Computed values

Within r2SCAN, the (010) surface of SnGeSeTe (R3m) (10.4 Å film) (remark: doubtful: it includes the strain energy of another functional's geometry) is found to have a surface energy γ of 0.29 J m-2.
RbSSe2Sn (P-1) was studied in PBEsol, where its static dielectric constant equals 12.6.
Within r2SCAN, zirconium-site titanium in dizirconium silicide (I4/mcm) (1 in 16) is found to have an average DOS within approximately ±0.4 eV of the Fermi level of 0.541 states/eV per atom.
HfMo2N4Nb (P3m1) was studied in HSE06, where its average DOS within approximately ±0.4 eV of the Fermi level equals 0.378 states/eV per atom.